{"formula": "FeB-type TiSi", "xc": "DFT (PBE)", "formation energy [eV atom⁻¹]": -0.77, "lab value": "formation enthalpy = -39.2 kcal/mol (orthorhombic)"}
{"formula": "Pb4SeS3", "sg": "Pm-3m", "xc": "DFT (LDA)", "formation energy [eV atom⁻¹]": -0.57}
{"formula": "SnCdO3", "sg": "R32", "xc": "DFT (PBE)", "formation energy [eV atom⁻¹]": -1.38}
{"formula": "GeSnSi2O8", "sg": "Pmmm", "xc": "DFT (PBE)", "formation energy [eV atom⁻¹]": -1.97}